Computed values

At the r2SCAN+rVV10 level, Na4GaI3Cl2 (space group Cm) shows a ΔE_mix vs. C2/m Na₄GaI₅ and C2/m Na₄GaCl₅ of 27.40 meV/atom.